Calculated properties

Formula	Space group	Method	Result
In2GaAl3Sb5As	Cm	r2SCAN	mean bond length at the Sb site for 4-fold coordination 2.719 angstrom; mean bond length at the As site for 4-fold coordination 2.574 angstrom
ordered In₀.₈Ga₀.₂Sb₀.₆As₀.₄	Cm	PBEsol	mean bond length at the Sb site for 4-fold coordination 2.771 angstrom; mean bond length at the As site for 4-fold coordination 2.634 angstrom
ordered Ga₀.₂₅Al₀.₇₅As₀.₅Sb₀.₂₅P₀.₂₅	Pm	PBEsol	mean bond length at the Sb site for 4-fold coordination 2.586 angstrom; mean bond length at the P site for 4-fold coordination 2.416 angstrom